LAK on r2SCAN geometries run on a-InGaZnO4 (cooling rate 3 K/ps), In atom (with a share of the trapped electrons; neighbours O at 2.13, 2.16, 2.20 and 2.32 Å; nearest metal Ga at 3.11 Å; 1.41 Å from the defect) at an O vacancy (charge 0; the missing O was bonded to 3 In and 1 Zn; nearest metals In at 1.4 Å, In at 2.0 Å, In at 2.7 Å, Zn at 2.7 Å and Ga at 3.1 Å) (remark: such values missed their lab check, which had only other elements; a learned potential made the glass; it may ionize in a larger cell) finished: quadrupole coupling C_Q of ¹¹⁵In = 176 MHz, field-gradient asymmetry η = 0.66
HSE06 on r2SCAN geometries run on amorphous multicomponent oxide with In, Ga and Zn cations in a mole ratio of 4:2:3, In atom (bonded to 6 O; 3.67 Å from the defect) at an O vacancy (charge +2; the missing O was bonded to 4 In; nearest metals In at 2.3 Å, In at 2.3 Å, In at 2.6 Å, In at 2.6 Å and In at 3.3 Å) (remark: such values missed their lab check, which had only other elements; a learned potential made the glass) finished: quadrupole coupling C_Q of ¹¹⁵In = -300 MHz